Simulation summary

[r²SCAN] Sc8P3S4 (space group C2/m, No. 12), Se at the P position (Se_P) (site 2 of 2), site fraction 1/6: ΔE_sub = -0.14 eV
[r2SCAN+rVV10] scheelite-type SrCrO4, vanadium at the Cr position, site fraction 1/4: total magnetization of the cell = 1 μB, maximum site-projected spin moment = 0.212 μB
[r²SCAN] TaWMo2C4 (11-20) (space group P3m1, No. 156), film thickness 4.4 Å: surface energy σ = 3.51 J m-2
[PBEsol] Ta3VIr2Co4 (space group Amm2): atomic volume = 13.3 Å³/atom
[HSE06] EuMg2Sb2 (space group P-3m1, No. 164), neutral Mg on the Eu site (Mg_Eu), 30 atoms/cell: total magnetization of the cell = 35 μB, maximum site-projected spin moment = 6.990 μB
[PET-MAD-S 1.6 (machine-learned potential)] Au8CuIn2 (space group Immm, No. 71) (remark: without LO-TO splitting): ω_max(Γ) = 144 cm^-1
[rVV10] Zr2TiSnS8 (space group P2/m, No. 10), As at the S position (As_S) (site 2 of 4), site fraction 1/16: DOS near EF (about ±0.4 eV) = 0.303 states/eV per atom
[HSE06] In2SbTe (space group P4/mmm), (110) surface, 12.2 Å film (remark: doubtful): work function = 4.39 eV
[rMGGAC] MgHN (space group Ama2, No. 40), O at the N position (O_N), site fraction 1/16: calculated maximum gap around the Fermi energy = 3.007 eV, calculated E_LUMO − E_HOMO = 0.000 eV
[LDA] ordered Ga0.5Al1.5NSb (space group Cmm2, No. 35), Ge at the Sb position (Ge_Sb), site fraction 1/8 (remark: doubtful: it includes the strain energy of another functional's geometry): ΔE_sub = 0.26 eV
[SCAN+rVV10] ordered Hf0.5Ti0.5B2 (100) (space group I-4m2, No. 119), film thickness 4.8 Å (remark: doubtful: it includes the strain energy of another functional's geometry): surface energy σ = 4.08 J m-2
[r²SCAN] Ba3Mg2Al7 (space group R-3m, No. 166), Cd at the Al position (Cd_Al) (6-fold site), site fraction 1/28: ΔE_sub = 0.01 eV